DFT results

When Zr2Ti3C5 [Immm] is calculated with HSE (remark: doubtful: it includes the strain energy of another functional's geometry), the heat of formation is -0.94 eV per atom. When GaAlSbAs [No. 1] is calculated with GGA-PBEsol, the a-axis lattice constant is 4.176 angstrom, the b lattice parameter is 4.176 angstrom, the cell length c is 5.917 angstrom, the mass density is 4.722 g/cc, the average nearest-neighbor distance is 2.525 angstrom and the Al–neighbour distance averaged over the 4 closest atoms is 2.563 angstrom. We ran BEEF-vdW on NbMoSe4 [No. 51] and found that its volume is 22.7 Å³/atom. We ran r2SCAN+SOC on a (100)-oriented Pt2AgGa2 surface [No. 127] (3.7 Å slab) and found that its surface energy σ is 1.54 J/m^2. When SrAuBi [No. 216] is calculated with TM, the theoretical energy gap is 0.00 eV. We ran PET-OMAD-S (machine-learned potential) on Zr8SeS3 [No. 44] and found that its compression modulus is 109 GPa. We ran HSE06@PBE on PbZnO2 [P4mm] and found that its theoretical minimum vertical band gap is 1.970 eV. We ran GGA-PBEsol on neutral Ir_Ga (11-fold site) in Ir2CoGa4 [No. 166] (supercell of 28 atoms) and found that its density of states within about 0.4 eV of the Fermi energy is 0.606 states/eV per atom. We ran r2SCAN+rVV10 on Fe_Ni (next to 7 Al, 1 Cu and 6 Ni) in Ni6CuAl5 [No. 12] (1-in-12 replacement) and found that its energy of substitution is 1.16 eV. When RbNaLiAsCl6 [No. 146] is calculated with r²SCAN, the ΔH_mix relative to RbLi2AsCl6 (R-3) and RbNa2AsCl6 (R-3) is 4.257 meV atom⁻¹. When Ti4Mo3 [No. 8] is calculated with r2SCAN+SOC (remark: doubtful: it includes the strain energy of another functional's geometry), the heat of formation is -0.08 eV per atom. When Ba2MgAl2As4 [No. 12] is calculated with r²SCAN, the shortest interatomic contact is 2.397 angstrom. We ran DFT-LDA on Nb2Ru [No. 139] (remark: doubtful: it includes the strain energy of another functional's geometry) and found that its heat of formation is -0.14 eV per atom. When P substituting for O (5-fold site) in BaO3 [Aea2] (8.33% P) is calculated with HSE, the theoretical largest gap near E_F is 1.955 eV, the theoretical highest occupied to lowest unoccupied eigenvalue gap is 1.955 eV, the total spin magnetic moment of the cell is 1 Bohr magnetons and the largest local spin magnetic moment μ_spin is 0.116 Bohr magnetons. When P_B in AlB2-type magnesium diboride [No. 191] (1-in-48 replacement) is calculated with r²SCAN, the energy of substitution is -0.43 eV. When a neutral H interstitial in Ca4HfNb3N8 [R-3m] (32-atom cell) is calculated with r²SCAN, the density of states within about 0.4 eV of the Fermi energy is 0.262 states/eV per atom.